optB88-vdW//rev-vdW-DF2 run on surface reaction cyclo[C(CH3)(NCH3)N(CH3)Si](a) → SiC(CH3)(NCH3)2(a) on the Ni(111) facet (remark: not checked against measurements; a bond is so stretched that an adsorbate may be little more than its pieces) finished: ΔE of reaction with adsorbates at infinite separation = 1.17 eV
rev-vdW-DF2//r2SCAN+rVV10 run on Si(001)-(2×1) with SB steps having rebonded edges and H passivation away from the reaction site, reaction Br* + H* → HBr(g) (recombinative desorption) at two neighbouring rebonded atoms at a step's foot (Ge-Br and Ge-H), in-plane supercell area 4.73 nm² (remark: not checked against measurements; a state with two lone dangling bonds may have a lower, spin-polarized form) finished: net reaction energy to the desorbed, separated products = 2.40 eV
r2SCAN+rVV10 run on a-SiO2 with 4.1 OH/nm², reaction O-H* + O-VCl3* → (O)2VCl2* + HCl (later ligand exchange; following O-H* + VCl4 → O-VCl3* + HCl; the grafted V is bonded to one O and one OH of the surface), in-plane supercell area 1.45 nm² (remark: not checked against measurements; one patch of a glass that a learned potential made) finished: net reaction energy to the desorbed, separated products = 0.77 eV, ΔEr to the adsorbed product state, prior to desorption = 0.43 eV, product desorption energy = 0.34 eV
rev-vdW-DF2 on r2SCAN+rVV10 geometries run on non-crystalline GeSe, reaction Ge-Se + NH3 → Ge-NH2 + H-Se of one molecule with one Ge-Se bond, for a representative 2.4 Å Ge–Se bond, attacked Ge coordinated by 2 Se and 2 Ge, leaving Se by 2 Ge, Ge–Se–Ge angle 94° (remark: the same calculation in r2SCAN+rVV10 missed its lab check on reaction energies; a learned potential made the glass; other bonds change too) finished: reaction energy ΔE referenced to the isolated molecule and the bare glass, negative if favorable = 1.04 eV